{"compound": "Ba2YO3F", "space_group": "P4/nmm", "system": "(100) surface, 8.7 Å film", "method": "HSE06 hybrid DFT", "calculated band gap [eV]": 3.74}